Rb2TiBr4Cl2 (I4/mmm)
functional: GGA-PBEsol
εs: 10

IrGe2 (P6/mmm)
functional: LAK
ΔHf: 0.8 eV atom⁻¹

Cu6SnWSe4S4 (Imm2), +2.4% biaxial strain in the (010) plane
functional: HSE
lowest ω_opt(Γ) (< 0 if imaginary): 51.06 cm⁻¹

AuPdSn (F-43m), on the lattice of AuInSn
functional: N12
average DOS within approximately ±0.2 eV of the Fermi level: 0.553 states/eV per atom
Fermi-surface average of vF: 7.520 10⁵ m/s